pristine Ta(110), C atom (in C3H7O; bonded to 3 H and C; one of 2 alike) of reacted iPrOH (split into C3H7O (on Ta) and H (on Ta)), θ = 0.81 nm⁻² / r2SCAN+rVV10 (remark: other products may be lower) / shortest C–H bond: 1.09 Å / d_max(C–H): 1.10 Å / C-C bond distance: 1.51 Å / vertical distance above the highest heavy atom of the adsorbate-free surface: 3.4 Å
dimerized Ge(100) (2×1) fully covered by OH/H pairs, one per dimer, with the OH groups in line along one side of the row, C atom (in C2H5Zn; bonded to 3 H and C) of reacted ZnEt2 (split into C2H6OZn (with OH from the slab, on O) and C2H5 (on Ge)), θ = 0.78 nm⁻² / r2SCAN+rVV10 (remark: other products may be lower) / shortest C–H bond: 1.09 Å / d_max(C–H): 1.10 Å / C-C bond distance: 1.53 Å / vertical distance above the highest heavy atom of the adsorbate-free surface: 1.7 Å
bare, unpassivated (001) surface of the monoclinic polymorph of HfO2, C atom (bonded to 2 H, O and C; one of 4 alike) of intact adsorbed Si(OEt)4, θ = 0.95 nm⁻² / r2SCAN+rVV10 (remark: the surface is metastable, as it has a lower form; partly dissociated, with a bond stretched by over 18%; at best metastable, as a reacted form is lower) / shortest C–H bond: 1.09 Å / d_max(C–H): 1.10 Å / length of the C–O bond: 1.43 Å / C-C bond distance: 1.51 Å / vertical distance above the highest heavy atom of the adsorbate-free surface: 2.4 Å
AlN(10-10) fully covered with Al-NH2 and N-H groups (one NH2 per top Al, one H per top N), C atom (in C2H5Zn; bonded to 3 H and C) of the adsorbed product of the step N-H* + ZnEt2 → N-ZnEt* + C2H6, θ = 1.08 nm⁻² / r2SCAN+rVV10 (remark: the product may have lower forms) / shortest C–H bond: 1.09 Å / d_max(C–H): 1.10 Å / C-C bond distance: 1.53 Å / vertical distance above the highest heavy atom of the adsorbate-free surface: 2.9 Å
pristine Ag(111), C atom (in C2H5Zn; bonded to 3 H and C) of the adsorbed product of the step ZnEt2 → ZnEt* + Et*, θ = 0.87 nm⁻² / r2SCAN+rVV10 (remark: the product may have lower forms) / shortest C–H bond: 1.09 Å / d_max(C–H): 1.10 Å / C-C bond distance: 1.53 Å / vertical distance above the highest heavy atom of the adsorbate-free surface: 4.0 Å
bare zinc-blende ZnS(110), C atom (bonded to 3 H and C; one of 2 alike) of intact adsorbed acetylacetone (enol), θ = 0.82 nm⁻² / r2SCAN+rVV10 / shortest C–H bond: 1.09 Å / d_max(C–H): 1.10 Å / C-C bond distance: 1.49 Å / vertical distance above the highest heavy atom of the adsorbate-free surface: 3.2 Å